First-principles data

| compound | space group | case | method | transition level above valence band (+1/-1) [eV] | transition level below conduction band (+1/-1) [eV] |
|---|---|---|---|---|---|
| ordered ZnTe0.5S0.5 | #8 | hydrogen in an interstitial position | DD-RSH-CAM | 1.38 | 1.15 |